crystal, system, theory, remark, result
gaseous SeHF, name: fluorohydridoselenium, B2GP-PLYP-D3(BJ)//ωB97X-D3(BJ), not checked against measurements, first vertical ionization energy 9.88 eV; adiabatic ionization potential 9.79 eV; vertical EA 0.08 eV; anion vertical detachment energy 2.58 eV
gaseous BCl(OEt), name: chloro(ethoxo)boron, r²SCAN-D4//ωB97X-D3(BJ), not checked against measurements, first vertical ionization energy 8.32 eV; adiabatic ionization potential 6.56 eV; vertical EA 0.18 eV; adiabatic EA (anion relaxes to weakly associated fragments) 0.79 eV
gaseous SiMeBr3, name: tribromo(methyl)silane, r²SCAN-D4//ωB97X-D3(BJ), not checked against measurements, first vertical ionization energy 9.93 eV; adiabatic ionization potential 9.83 eV; adiabatic electron affinity 0.93 eV; anion vertical detachment energy 2.60 eV
gaseous IrOI2, name: diiodooxoiridium, PBE0-D3(BJ)//ωB97X-D3(BJ), not checked against measurements, first vertical ionization energy 8.82 eV; adiabatic electron affinity 2.83 eV
gaseous GeCl(NH2)3, name: triaminochlorogermane, r²SCAN-D4//ωB97X-D3(BJ), not checked against measurements, first vertical ionization energy 9.24 eV; adiabatic ionization potential 8.61 eV; adiabatic electron affinity 0.23 eV; anion vertical detachment energy 2.24 eV
gaseous ClNO2, name: nitryl chloride, r²SCAN-D4//ωB97X-D3(BJ), not checked against measurements, "first vertical ionization energy 11.80 eV; first adiabatic ionization energy (cation fragmented but still loosely held together) 10.98 eV; vertical EA 0.46 eV; electron affinity (adiabatic, anion much stretched) 2.59 eV; VDE at the anion's greatly elongated equilibrium geometry 3.70 eV"
gaseous Al(iBu)2, name: diisobutylaluminium, CCSD(T)//ωB97X-D3(BJ), not checked against measurements, first vertical ionization energy 6.61 eV; vertical EA 0.73 eV; adiabatic electron affinity 1.17 eV; anion vertical detachment energy 1.40 eV
gaseous WOF4, name: tetrafluorooxotungsten, PBE0-D3(BJ)//ωB97X-D3(BJ), not checked against measurements, first vertical ionization energy 13.87 eV; adiabatic ionization potential 12.68 eV; vertical EA 1.85 eV; adiabatic electron affinity 2.30 eV; anion vertical detachment energy 2.97 eV